First-principles data

Calculations on the surface reaction HCOOH(ads) + I(ads) → HCOO(ads) + HI(ads) on Mo(321) with harmonic transition-state theory on r2SCAN+rVV10//rev-vdW-DF2 (remark: the same calculation in rev-vdW-DF2 missed its lab check on barriers) yield a log₁₀(k1/s⁻¹), forward step, per site with θ = 1 for each adsorbed reactant, T = 200 °C of -1.3, a log₁₀(k1/s⁻¹), forward step, per site with θ = 1 for each adsorbed reactant, T = 300 °C of 1.2, a log₁₀(k1/s⁻¹), forward step, per site with θ = 1 for each adsorbed reactant, T = 400 °C of 2.9 and a log10 kb (s⁻¹ per site, unit coverages) at 300 °C of 10.6. With r2SCAN+rVV10, we obtain for the reaction TiCl4 → TiCl3* + Cl* (dissociative adsorption) on Ru(0001), with a quarter layer of O in hcp hollows (2×2) (1.01 nm² cell) (remark: this method missed its lab check on barriers; the saddle may be that of another motion) an activation barrier from the adsorbed state of 0.30 eV, a transition-state energy relative to the separated reactants of -2.53 eV and a reverse reaction barrier of 0.14 eV. With HSE06-D3(BJ)//r2SCAN+rVV10, we obtain for the etch step (*Si)2SiCl2 + HCl(g) → (*Si)SiCl3 + *SiH (HCl breaking the Si-Si back bond; once the site has reacted with 1 HCl) on mono-Cl-terminated Si(111), one Cl per top-layer Si (1.15 nm² cell) (remark: not checked against measurements; includes the strain of a crowded layer) an initial-state adsorption energy E_ads (negative values indicate binding) of -0.17 eV and a reaction energy from the separated reactants to the product of 0.24 eV. With HSE06 on r2SCAN geometries, we obtain for a Zn atom (neighbours O at 1.79, 1.82 and 2.27 Å; nearest metal Zn at 2.90 Å; 2.9 Å from the defect) at an O vacancy (charge +1; the missing O was bonded to 1 In, 1 Ga and 2 Zn; nearest metals Zn at 2.1 Å, Ga at 2.2 Å, In at 2.4 Å, Zn at 2.9 Å and Zn at 2.9 Å) in low-density amorphous structure of InGaZnO₄ at 4.75 grams per cubic centimetre (remark: a learned potential made the glass; this form is never the stable one in HSE06) a s-channel spin population in the atom's projector augmented-wave sphere of -0.004 electrons, an on-site p spin magnetisation within the PAW radius of 0.002 electrons and a d component of the site-projected spin magnetisation (PAW sphere) of 0.013 electrons.